Calculated properties

Crystal & Space group & Theory & Result \\
\hline
BaSnRuO$_6$ & P-31c & DFT (r2SCAN) & principal component of the electric field gradient at the ruthenium site -13.3 ×10²¹ V/m²; (V$_{xx}$ − V$_{yy}$)/V$_{zz}$ at the Ru site 0.09; magnitude of the Ru quadrupole coupling constant 148 MHz; Ru NQR frequency ν$_{NQR}$ (highest line) 44.4 MHz; principal component of the electric field gradient at the oxygen site 7.32 ×10²¹ V/m²; (V$_{xx}$ − V$_{yy}$)/V$_{zz}$ at the O site 0.44 \\
Mg$_2$GaTaN$_4$ & Pmn2$_1$ & DFT (r2SCAN) & volume 13 A^3/atom \\
Ti$_2$FeNiSb$_2$ & R3m & DFT (r2SCAN) & single-crystal elastic constant C11 249 GPa; single-crystal elastic constant C12 94.3 GPa; single-crystal elastic constant C13 94.9 GPa; single-crystal elastic constant C33 252 GPa; single-crystal elastic constant C44 85.0 GPa; single-crystal elastic constant C14 9.5 GPa \\
Mg$_2$CuZn & Cmcm & DFT (r2SCAN) & PDOS(E$_F$) of copper 3d orbitals per eV per atom of Cu 0.050; PDOS(E$_F$) of zinc 3d orbitals per eV per atom of Zn 0.004 \\